First-principles data

Formula  Space group  System  Method  Remark  Result
B1-MgO/B1-ZnO (111) superlattice  -  stress-free R-3m phase, 2/2 cation-plane repeat, pseudocubic a ≤ b ≤ c, monodomain, clamped (constant strain) at 0 K  GGA-PBEsol  not checked against measurements; r2SCAN+rVV10 misses the rise in permittivity seen in real (Be,Mg)O films  mean zero-frequency dielectric permittivity ε(0) 16.6; static permittivity ε$_⊥$ perpendicular to the layers 14.7; total (electronic + ionic) dielectric constant along a 16.6; ε$_b$(0) 16.6; c-axis static κ 16.6
the aqueous equilibrium [Rh(H2O)6]³⁺ + C5H7O2⁻ ⇌ [Rh(C5H7O2)(H2O)4]²⁺ + 2 H2O  -  ligand, in any protonation state: acetylacetonate  PBE0-D3(BJ)/SMD//B3LYP-D4 with 12 explicit outer waters  the same calculation in ωB97M-V/SMD missed its lab check; the method's mean absolute error on like measurements is 3.3 log units  log10 of the complex formation constant at 25 °C 19.0
CuAu-I ordered GaInAs$_2$  P-4m2  S$_\text{As}$–Be$_\text{Ga}$, In and Ga in alternate (001) planes (the real alloy is mostly random), charge 0, atom: Be with 1 S at 2.31 Å and 3 As at 2.31 to 2.32 Å, part of the defect  PBEsol ΔSCF on r2SCAN geometries  such values missed their lab check, which had only other elements; one k-point can split like atoms by about 0.3 eV  Be 1s XPS chemical shift vs. Be on the Ga site (q = -1) 0.72 eV
HfZrO4  Pc  C on O's site next to C on O's site, polar orthorhombic phase, Hf and Zr in alternate (001) planes, charge -1, spin 1/2, on the O site with 2 Hf and 2 Zr at a mean 2.19 Å and the O site with 2 Hf and 2 Zr at a mean 2.19 Å, about C1 symmetry, nucleus: Hf with 6 O at 2.04 to 2.42 Å and 1 C at 2.56 Å, 2.56 Å from the atom with the most spin  PBEsol on HSE06 geometries  hardly checked against measurements for such a metal; this charge is never the stable one; the orbital term is left out, and may be large; the isotropic part lacks core polarization  ¹⁷⁷Hf Fermi contact hyperfine interaction 41.1 MHz; ¹⁷⁷Hf anisotropic hyperfine parameter b (A∥ = a + 2b) 5.57 MHz
monoclinic Al7BN8  Cm, no. 8  Bi replacing Al, ordered alloy, Wyckoff position 4b, coordinated by 4 N at an average distance of 1.88 Å  G₀W₀@r2SCAN + r2SCAN relaxation energies  spin-orbit coupling matters here, and is left out; the carriers may be the host's own; a charge may not be stable; the host's gap may be too narrow; not converged with the cell's size; not checked against measurements  double acceptor level (-2/-1) above E$_v$ 4.96 eV
clean GaN(10-10)  -  band of the Hf-Cl stretch of Cl bonded to Hf (one mode per cell) at the reacting site after the step HfCl4 → HfCl3* + Cl*, in-plane cell area of 1.0 nm²  GGA-PBEsol  the product may have lower forms; less sure, as it couples to atoms that were held  harmonic wavenumber 394 cm-1
amorphous indium-gallium oxide (3:1 In:Ga)  -  O atom (bonded to 3 In and 1 Ga; 3.03 Å from the defect) at an O vacancy holding two H (charge 0; as two H on metals; the missing O was bonded to 2 In and 2 Ga; nearest metals Ga at 1.8 Å, In at 2.3 Å, Ga at 2.5 Å, In at 2.6 Å and Ga at 3.5 Å)  LAK on r2SCAN geometries  such values missed their lab check; a learned potential made the glass  nuclear quadrupole coupling constant C_Q of ¹⁷O 3.12 MHz
bare (111)-oriented copper surface  -  In atom (bonded to 3 C, and to 3 Cu of the surface) of intact adsorbed InCp, surface concentration Γ = 1.14 nm⁻²  PBEsol ΔSCF on r2SCAN+rVV10 geometries  not checked against measurements  core-level In 3d5/2 binding-energy shift (relative to In bonded to 5 C in gaseous InCp, after adding the adsorbate-free surface's work function) -1.46 eV
wurtzite ZnO with Na on 16.7% of the cation sites and In on 16.7% of the cation sites  -  stress-free, one quasi-random Zn32Na8In8O48 cell  r2SCAN+rVV10  the gap is narrow, which makes responses unsure  average Born dynamical charge of Zn transverse to the c axis 2.08 e; mean c-axis Born effective charge of Zn 2.10 e; average Born dynamical charge of Na transverse to the c axis 0.99 e; mean c-axis Born effective charge of Na 1.04 e; average Born dynamical charge of In transverse to the c axis 2.89 e; mean c-axis Born effective charge of In 3.08 e
dimerized silicon (100)-(2×1) with one Si–H bond per dimer atom  -  reaction Si-H* + InMe2(dmp) → Si-InMe(dmp)* + CH4 (ligand exchange on a hydrogen-ended surface; dmp = 3-dimethylaminopropyl), in-plane supercell area of 1.18 nm²  RPBE//r2SCAN+rVV10  not checked against measurements  E$_{act}$ (adsorbed reactants → TS) 1.35 eV; energy of the transition state with respect to the infinitely separated reactants 1.76 eV; E$_a$,rev (from adsorbed products) 1.91 eV
monoclinic gallium(III) oxide  -  V$_\text{Ga}$–N$_\text{O}$, mean bond lengths 1.84 Å to the 4 O neighbours of the Ga site and 1.91 Å to the 3 Ga neighbours of the O site, net magnetization 1 μB at charge +3 and 0 μB at charge +2, metastable configuration of charge +2  r²SCAN  one charge is never the lowest (negative U); the same atoms are lower as another defect; it has rearranged away from the named sites; the host also self-traps holes; from an extrapolated curve; such barriers missed their lab check, and real ones can be far lower  classical hole-capture energy barrier from the crossing of the configuration-coordinate curves, initial charge +2 0.46 eV; non-radiative hole-capture barrier by Marcus theory, starting from charge state +2 0.32 eV
alpha-quartz silicon dioxide  P3$_2$21  Mg$_\text{Si}$–Hf$_\text{Si}$, ground-state configuration in each charge state  HSE  the pair may not be bound; the supercell may bias an open shell's anisotropy; depends on the cell's size; not checked against measurements  ε(-1/-2) − E$_{VBM}$ at ΔV/V = -1.5% (hydrostatic) 3.571 eV; ε(-1/-2) − E$_{VBM}$ at ΔV/V = +1.5% (hydrostatic) 3.539 eV; ε(-1/-2) − E$_{VBM}$ at -2% biaxial (001) strain 3.544 eV; ε(-1/-2) − E$_{VBM}$ at +2% biaxial (001) strain 3.540 eV; ε(-1/-2) − E$_{VBM}$ for the lowest-energy orientation under [100] uniaxial stress at -1% strain 3.537 eV; ε(-1/-2) − E$_{VBM}$ for the lowest-energy orientation under [100] uniaxial stress at +1% strain 3.547 eV
amorphous indium-zinc oxide (2:1 In:Zn)  -  O atom (bonded to 3 In at 2.06 to 2.15 Å), melt-quench model no. 7, without defects  HSE06 on r2SCAN geometries  such values missed their lab check; a learned potential made the glass  nuclear quadrupole coupling constant C_Q of ¹⁷O 4.29 MHz
β-silicon nitride  -  point defect Ir$_\text{i}$, charge 0, spin 1/2, about C1 symmetry, nucleus: Si with 4 N at 1.72 to 1.74 Å, 3.54 Å from the atom with the most spin  PBEsol on HSE06 geometries  -  atomic spin population (Voronoi partitioning) 0.011 electrons
4H-silicon carbide  P6$_3$mc  V$_\text{Si}$–Ti$_\text{Si}$, hk configuration on Si sites, total magnetic moment 3 μ_B for q = -1 and 2 μ_B for q = -2  r²SCAN  the same atoms are lower as another defect; the spin is unsure; such values missed their lab check  reorganization energy in charge state -1, from the optimized geometry of charge state -2 0.29 eV; S (q = -1, from the q = -2 geometry) 4.4; ħω_eff, charge state q = -1, along the -1/-2 configuration coordinate 53 meV; reorganization energy in charge state -2, from the optimized geometry of charge state -1 0.26 eV; S (q = -2, from the q = -1 geometry) 4.0; ħω_eff, charge state q = -2, along the -1/-2 configuration coordinate 51 meV
corundum (aluminum oxide)  -  point defect Au$_\text{Al}$, total magnetization (μB): 2 for q = 0, 1 for q = -1  HISS  such barriers missed their lab check, and real ones can be far lower  non-radiative electron-capture barrier by Marcus theory, starting from charge state 0 2.27 eV; classical hole-capture energy barrier from the crossing of the configuration-coordinate curves, initial charge -1 1.66 eV; non-radiative hole-capture barrier by Marcus theory, starting from charge state -1 1.19 eV
pre-reaction complex of the gas-phase ligand exchange TiH$_3$I + SiH$_4$ → TiH$_4$ + SiH$_3$I  -  total electron spin 0  ωB97M-V//ωB97X-D3(BJ)  not checked against measurements  H − H(separated reactants) at 298 K -29.6 kJ mol⁻¹
N diffusion along the (10-12)[1-210] symmetric tilt grain boundary in hcp Ru  -  -  GGA-PBEsol  the same calculation in r2SCAN missed its lab check  segregation energy relative to the most stable site in bulk Ru (negative = favourable) -1.06 eV
Ta4N3  I4/mmm  W on Ta's site, vacancy-ordered rock-salt structure, the lowest of the inequivalent sites  RPBE on r2SCAN geometries  not checked against measurements  W impurity formation energy, referenced to bulk W and bulk Ta 1.37 eV
initially bare Al(111), then modified (added Cl: 7.3 per nm²)  -  recoil ejection of Cl from the surface, kick along the outward normal to the Cl atom, which has 1 Cl-Al bond to the surface and is outermost, 0.83 nm² cell at 0 K, one trajectory after a recoil of 6.661 eV  r2SCAN molecular dynamics  -  sphere-integrated magnetic moment on the Cl after 9.02 fs 0.00 μ_B; sphere-integrated magnetic moment on the Cl after 19.54 fs 0.00 μ_B; sphere-integrated magnetic moment on the Cl after 32.09 fs 0.00 μ_B; sphere-integrated magnetic moment on the Cl after 44.57 fs 0.32 μ_B; sphere-integrated magnetic moment on the Cl after 62.09 fs 0.41 μ_B; sphere-integrated magnetic moment on the Cl after 78.56 fs 0.43 μ_B
substitutional Zr on the Al site at the Σ3 (111)[1-10] symmetric tilt grain boundary of CsCl-type IrAl  -  one segregated atom for every 0.62 nm² of boundary  GGA-PBEsol  not checked against measurements  E$_{seg}$,min (from a substitutional site in bulk IrAl, negative if bound) -2.24 eV
the gas-phase reaction Hf(MeCp)2(CH3)2 + cyclo[NHSiH2NHSiH2] → Hf(NHSiH2NHSiH2(cyclo[C(CH3)CHCHCHCH]))(MeCp)(CH3)2  -  second reactant: a molecular model of a silazane ring of two Si; surface modeled: silicon nitride  r2SCAN-D4//ωB97X-D3(BJ)  not checked against measurements; a structure keeps a stray imaginary mode; a lower saddle may exist  activation enthalpy ΔH‡ at 298 K for the singlet pathway from isolated reactants 117.1 kJ mol⁻¹
freestanding (111)-oriented Hf$_{0.5}$Zr$_{0.5}$O$_2$ thin film 6 cation layers thick, cut from the ferroelectric orthorhombic Pca2_1 phase  -  polar axis c, Hf and Zr in alternating planes, 1×2 cell, with 2 OH⁻ on the positive face and 2 H⁺ on the negative face, doped with 2 Y for Hf and 1 O vacancy per 91 Å² cell, dopants in the outermost cation layer at the positive face  LDA on r2SCAN+rVV10 geometries  not checked against measurements; includes a lasting rearrangement of the host; sensitive to the arrangement of H  vacuum-level offset of the doped film minus that of the undoped film (positively polarized surface relative to negatively polarized surface) -0.24 eV
single titanium adatom at the B-type step edge, with its triangular microfacet, on platinum (111)  -  -  transition-state theory on RPBE with PBEsol's prefactor  the same calculation in r2SCAN+rVV10 missed its lab check on barriers; the adatom is metastable, as it's lower once it enters or rearranges the surface; the program warned about an electronic state  step-edge diffusion hop rate per path along the lower side of the step at 25 °C 1.4e+07 s⁻¹; step-edge diffusion hop rate per path along the lower side of the step at 100 °C 1.5e+08 s⁻¹; step-edge diffusion hop rate per path along the lower side of the step at 250 °C 2.3e+09 s⁻¹; step-edge diffusion hop rate per path along the lower side of the step at 400 °C 1.1e+10 s⁻¹